Crystal  Space group  System  Theory  Remark  Result
SrFe₂As₂ (Sr-122)  I4/mmm, No. 139  (101) slab, top layer As, then Fe  r2SCAN meta-GGA  -  m_loc of the uppermost Fe sites 2.85 μ_B
TlHCO₂ (thallium(I) formate)  Pnna, No. 52  S dopant on an O site (S_O)  r2SCAN with HSE06 band edges  further charges may be stable  trap level Et − Ev (+/0) 0.92 eV; trap depth Ec − Et (+/0) 3.49 eV